We ran hybrid DFT (HSE06) on a neutral vanadium-site vacancy (next to 14 V) in Al1 V3 (space group Cmmm) (36-atom cell, Al-rich) (remark: doubtful: it includes the strain energy of another functional's geometry) and found that its energy of formation is 2.95 eV.